First-principles data

| Crystal | Space group | Case | Method | Remark | Result |
|---|---|---|---|---|---|
| gas-phase dissociative ionization e⁻ + SnH2Me → SnHMe⁺ (rearranged) + H + 2 e⁻ | - | - | ωB97M-V//ωB97X-D3(BJ) | not checked against measurements | thermochemical threshold at 0 K 9.14 eV |
| amorphous In-Ga-O with In:Ga = 1:5 | - | Ga atom (neighbours O at 1.81, 1.82 and 1.87 Å; nearest metal Ga at 2.74 Å; 1.84 Å from the defect) at an O vacancy (charge +1; the missing O was bonded to 3 Ga; nearest metals Ga at 1.8 Å, Ga at 2.2 Å, Ga at 2.4 Å, Ga at 3.4 Å and Ga at 3.5 Å) | LAK on r2SCAN geometries | a learned potential made the glass; this form is never the stable one in HSE06 | atomic s spin population ρs in the PAW sphere 0.036 electrons; p component of the local spin magnetization in the PAW sphere 0.067 electrons; d-orbital spin population in the atom's PAW sphere 0.020 electrons |
| dissociative ionization of gaseous NiCl2(OH2) to NiCl2⁺ + H2O + 2e⁻ by electron impact | - | - | PBE0-D3(BJ)//ωB97X-D3(BJ) | not checked against measurements; a ground state's spin is unsure | thermochemical threshold at 0 K 11.99 eV |
| gas-phase reaction Si(CH3)3(NHSi(CH3)3) + Si(O)(OSiH3)3 → Si(CH2)(CH3)2(NHSi(CH3)3) + Si(OH)(OSiH3)3 | - | second reactant: a molecular model of a non-bridging oxygen, which is an Si-O radical; surface modeled: silica | ωB97X-D3(BJ) | - | C–H interatomic distance for the bond that reacts in the first reactant 1.10 Å; Mayer bond order of the reacting C-H bond in the first reactant 0.93; reaction-centre C charge in the first reactant by Hirshfeld partitioning -0.24 e |
| CH3C(CH2)NH2 on Cu(111) | - | - | r2SCAN+rVV10//rev-vdW-DF2 | the same calculation in rev-vdW-DF2 missed its lab check | E_ads (negative if bound) -1.08 eV; E_f [CH4(g)/NH3(g)/H2(g) reference] 2.57 eV |
| a-InGaZnO4 (low density, 5.53 g/cc) | - | Ga atom (neighbours O at 1.82, 1.83 and 1.87 Å; H at 1.62 Å; nearest metal Ga at 3.05 Å; 1.62 Å from the defect) at an O vacancy holding one H (charge -1; as H on metal; the missing O was bonded to 1 In, 1 Ga and 1 Zn; nearest metals Ga at 1.8 Å, Zn at 1.9 Å, In at 2.6 Å, Ga at 2.8 Å and Ga at 3.4 Å) | LAK ΔSCF on r2SCAN geometries | not checked against measurements; a learned potential made the glass; metals trap two of the electrons, and in HSE06 such forms are almost never as stable as charge +1; without the cell's charged background, about 0.2 eV higher per unit of positive charge | Ga 2p BE shift vs. mean Ga BE of the defect-free film 0.84 eV |
| the gas-phase reaction Pt(CH3)3Cp → Pt(CH3)2Cp + CH3 | - | - | a collision-limit estimate on PBE0-D3(BJ) with Lindemann falloff | not checked against measurements | upper bound on the rate constant as log10(k/s⁻¹), 300 °C, 100 Pa N2 -0.8 |
| GaAs | F-43m | primary knock-on arsenic atom, PKA coordinated by 4 Ga, 144-atom supercell, 0 K, recoil direction [0.32 -0.48 1], 26° from the direction to a bonded neighbor, impact parameter 1.1 Å with the Ga atom 2.2 Å ahead, single trajectory, PKA energy 17.2 eV | r2SCAN molecular dynamics | - | PKA displacement at t = 6.42 fs 0.42 Å; PKA displacement at t = 8.17 fs 0.53 Å; PKA displacement at t = 11.87 fs 0.75 Å; PKA displacement at t = 18.4 fs 1.07 Å; PKA displacement at t = 26.78 fs 1.35 Å; PKA displacement at t = 39.86 fs 1.71 Å |
| Al8Mo3 | C2/m | chlorine substituting for aluminum, Al(4i), nearest neighbor Al at 2.68 Å, β = 101° | r2SCAN | not checked against measurements; may not be converged with the cell's size | ΔEf relative to the most stable Cl site (Al-rich limit set by E_f = 0 for a native defect) 2.57 eV; ΔEf relative to the most stable Cl site (Mo-rich limit set by E_f = 0 for a native defect) 0.05 eV; relative formation energy of Cl (most stable site = 0) at chemical potentials midway between the two limits 0.66 eV |
| an isolated pair of neutral O and Mn atoms | - | lowest electronic state found, spin-unrestricted | scalar-relativistic CCSD(T) | unlike r2SCAN's | net number of unpaired spins at a separation of 0.4 Å 1 |
| Al(CH3)F(a) → Al(CH3)(a) + F(a) on the Mo(111) facet | - | - | harmonic transition-state theory on rev-vdW-DF2 | this method missed its lab check on barriers | log10(kf/s⁻¹) at 200 °C 7.0; log10(kf/s⁻¹) at 300 °C 8.0; log10(kf/s⁻¹) at 400 °C 8.8; log10 of the backward rate constant in site⁻¹ s⁻¹ at 300 °C and unit coverages 10.6 |
| unsupported 8-cation-layer (010) slab cleaved from ferroelectric o-ZrO2 (Pca21) | - | bulk polarization along c, pristine surfaces | r2SCAN+rVV10 | not checked against measurements | normalised mid-film polar displacement δ/δ_bulk along the bulk displacement direction 107 %; magnitude of the in-plane cation off-centering relative to the anions at the slab center 0.311 Å; unsigned cation–anion polar displacement along the film normal at mid-thickness 0.000 Å |